First-principles data

* non-crystalline HfF4, ligand transfer F* + BBr3 → Br* + BFBr2, which hands Br to a top Hf atom (originally bonded to 6 F), 1.39 nm² cell: HSE06-D3(BJ)//r2SCAN+rVV10 (remark: r2SCAN+rVV10 missed its lab check on barriers; a more strongly bound state lies off this path; one site of one small amorphous model) overall activation energy with desorption included, taken as the largest climb from any state to a later one 0.22 eV
* adsorbed WCl5 on a bare monoclinic HfO2 (001) surface, coverage 0.95 per nm², reacted: split into WCl4 (on Hf and O) and Cl (on Hf), 1 W-Cl bond opened: rev-vdW-DF2//r2SCAN+rVV10 (remark: not checked against measurements; the surface is metastable, as it has a lower form; other products may be lower) ΔE_ads, reactive, from the gas phase (exothermic < 0) -4.07 eV
* the gas-phase ion-pair formation e⁻ + PMe2(SiMe3) → PMe2⁻ + SiMe3⁺ + e⁻: ωB97M-V//ωB97X-D3(BJ) (remark: not checked against measurements) thermodynamic energy threshold E_thr at 0 K 8.58 eV
* reaction Ni(acac)2* + H* → Ni(acac)* + Hacac* on Ni/Si-terminated NiSi(010) (axes b < a < c), Hacac: acetylacetone (enol), acac: acetylacetonate: harmonic transition-state theory on RPBE//rev-vdW-DF2 (remark: the surface itself rearranges; may include a sideways shift of the top layer, which this method favours; only an estimate, as no saddle converged) log10 of the reverse rate coefficient in s⁻¹ per surface site at 300 °C, for unit coverages of the reacting species 11.6
* Si22C22O33H66 supercell representing low-k OSG (SiCOH) with one terminal methyl per Si, reaction Si-CH3 + HBr → Si-Br + CH4 of one molecule with one Si-CH3 bond, at one 1.84 Å bond picked as typical, with the attacked Si bonded to O at 1.62, O at 1.63, O at 1.63 and C at 1.84 Å, and the leaving C to 3 H and 1 Si at angles of 111°, 111° and 111° to the bond: r2SCAN on r2SCAN+rVV10 geometries (remark: barely checked against measurements; the glass is a bond-switching model; probably about 0.2 eV too low, to judge by coupled cluster on molecules) TS energy (relative to the isolated molecule and bare glass) 1.80 eV, barrier to reaction from the molecule's energetically most favourable state beside the bond 1.62 eV
* clean (111) surface of aluminum, C atom (bonded to 3 H and N; one of 6 alike) of intact adsorbed ZrCp(NMe2)3, coverage 0.91 per nm²: PBEsol ΔSCF on r2SCAN+rVV10 geometries (remark: not checked against measurements; partly dissociated, with a bond stretched by over 18%; the hole is probably overscreened in this small cell) C 1s XPS chemical shift vs. C bonded to 3 H and N in gas-phase CpZr[N(CH3)2]3 (adsorbate-free surface work function added) -0.98 eV
* α-quartz SiO2(0001) with 9.7 geminal silanol groups per nm², reaction O-H* + AlMe3 → O-AlMe2* + CH4 (first ligand exchange), 1.44 nm² cell: r2SCAN+rVV10 length of the newly formed Al-O bond in the product 1.83 Å
* a-In-Zn-O (cation ratio In:Zn = 1:2), O atom (bonded to 1 In and 3 Zn; 2.98 Å from the defect) at an O vacancy holding two H (charge 0; as two H on metals; the missing O was bonded to 2 In and 2 Zn; nearest metals In at 2.1 Å, Zn at 2.2 Å, Zn at 2.4 Å, In at 2.8 Å and Zn at 3.0 Å): HSE06 on r2SCAN geometries (remark: such values missed their lab check; a learned potential made the glass; includes a lasting rearrangement of the glass) ¹⁷O quadrupolar coupling constant C_Q -2.42 MHz